Calculated properties

| Compound | Symmetry | Method | Spectral reflectance R(λ) at 450 nm [%] | Spectral reflectance R(λ) at 550 nm [%] | Spectral reflectance R(λ) at 633 nm [%] | Spectral reflectance R(λ) at 650 nm [%] |
|---|---|---|---|---|---|---|
| Ga3MgCa | Cmcm, no. 63 | r²SCAN | 49 | 49 | 54 | 53 |
| AgMg14Sc | P4/mmm, no. 123 | r²SCAN | 83 | 83 | 82 | 83 |
| Zn3WZr4 | P4/mmm, no. 123 | r²SCAN | 51 | 50 | 51 | 50 |
| Ag3Ba2Ge | Pmm2, no. 25 | r²SCAN | 47 | 52 | 52 | 52 |
| InRh5Sc2 | Pbam, no. 55 | r²SCAN | 57 | 53 | 49 | 47 |
| Mo2Ta5Ti5 | C2/m, no. 12 | r²SCAN | 49 | 47 | 55 | 57 |
| Sn3Pt2RuLa3 | P-62m, no. 189 | r²SCAN | 45 | 45 | 51 | 52 |
| InZnHf2 | I4/mmm, no. 139 | r²SCAN | 44 | 46 | 50 | 50 |
| AuPd2Ac2 | Cmmm, no. 65 | r²SCAN | 40 | 47 | 48 | 50 |
| Sr2CuAu2 | C2/m | r²SCAN | 43 | 51 | 56 | 57 |
| MgRhAuZn | Pmmm | r²SCAN | 47 | 51 | 54 | 54 |
| FeNi3 | R-3m | r²SCAN | 64 | 66 | 65 | 66 |